DFT results

| Crystal | Symmetry | Case | Theory | Remark | Result |
|---|---|---|---|---|---|
| Co2Si (100)/OsAs2 (010) interface | - | - | r2SCAN+rVV10 | this method failed a lab check: work of separation | work of separation per unit area 3.14 J/m^2 |
| PbTe (100) on a BaTe (100) substrate | - | - | r2SCAN+rVV10 with HSE06 band edges | - | VBO (PbTe relative to BaTe) 0.604 eV; CBO (PbTe relative to BaTe) -1.05 eV |
| Sc4AlN3 | P6_3/mmc, No. 194 | wavelength: 450, thickness: 10 | DFT (r2SCAN) | - | lowest plasma energy ħω_p over all polarisations 1.00 eV; E_p,mid/E_p,max of the three principal plasma energies 1; reflectance at 450 nm 29 %; Q_LSP (−ε′/ε″) at 450 nm 0.00; L* 63; a* (CIE 1976 L*a*b*) 4 |
| interface of β-Al0.75In0.25GaO3 with β-(Al0.75Ga0.25)2O3, strained to β-Al0.5Ga1.5O3 (001) | - | - | a dielectric-dependent hybrid + spin-orbit coupling | - | CBO (β-(Al0.75Ga0.25)2O3 relative to β-Al0.75In0.25GaO3) 0.907 eV; calculated energy gap of β-Al0.75In0.25GaO3 5.58 eV; calculated energy gap of β-(Al0.75Ga0.25)2O3 6.75 eV |
| Pnma Cs2S(100) on Fd-3m Si(100) | - | - | r2SCAN+rVV10 with HSE06 band edges | - | VBO (Cs2S relative to Si) -1.36 eV; CBO (Cs2S relative to Si) 0.739 eV |
| Co2MnSi (110)/Pb2O3 (100) interface | - | - | r2SCAN+rVV10 | - | minimum distance across the interface d_min 1.89 Å; potential step due to the interface dipole -0.263 eV |
| SnSe2 on GaSe | - | - | HSE06 with r2SCAN's spin-orbit shift | - | calculated energy gap of GaSe 2.98 eV; calculated energy gap of SnSe2 1.45 eV |
| Rh (111)/monolayer PtSe2 | - | - | r2SCAN+rVV10 with HSE06 band edges | this method failed a lab check: a barrier's change between two contacts, against spectra | Schottky barrier height for electrons 1.15 eV; Schottky barrier height for holes 0.587 eV |
| C2/m CuAl(001) on Pnma CaZrO3(010) | - | - | r2SCAN+rVV10 | this method failed a lab check: work of separation | work of separation per unit area 1.61 J/m^2 |
| LiPd2Pt | Cmmm | - | DFT (r2SCAN) | - | average volume per atom 14.3 Å³/atom |
| Cs2ZrCl6 (111) on a SnS2 (0001) substrate | - | - | r2SCAN+rVV10 with HSE06 band edges | - | VBO (Cs2ZrCl6 relative to SnS2) -0.489 eV; CBO (Cs2ZrCl6 relative to SnS2) 2.15 eV |
| BeSe (110) on an Al4CO4 (110) substrate | - | - | r2SCAN+rVV10 with HSE06 band edges | - | VBO (BeSe relative to Al4CO4) 0.748 eV; CBO (BeSe relative to Al4CO4) -1.12 eV |
| CuGaSe2 (110)/Si (110) interface | - | - | r2SCAN+rVV10 | - | work of separation per unit area 2.05 J/m^2; minimum distance across the interface d_min 2.23 Å; potential step due to the interface dipole -0.283 eV |
| CdTe (111)B/TaBO4 (110) interface | - | - | r2SCAN+rVV10 | - | minimum distance across the interface d_min 2.28 Å |
| TmNiSb (100)/SrTiO3 (100) interface | - | - | r2SCAN+rVV10 | - | work of separation per unit area 1.76 J/m^2; minimum distance across the interface d_min 1.82 Å; potential step due to the interface dipole -0.0620 eV |
| Al6Ge5 (10-11)/Ta3N5 (001) interface | - | - | r2SCAN+rVV10 | - | work of separation per unit area 2.28 J/m^2; minimum distance across the interface d_min 1.85 Å; potential step due to the interface dipole 1.59 eV |